Simulation summary

At the r2SCAN meta-GGA level, intermetallic Mo2Ni3Ir4 [C2/m] shows a resistivity times mean free path along worst axis of 11.4 ×10⁻¹⁶ Ω m² and a spin polarisation of current of 2 %.
At the r2SCAN meta-GGA level, the calcium germanide CaGe3 [I4/mmm] shows a resistivity times mean free path along worst axis of 27.2 ×10⁻¹⁶ Ω m².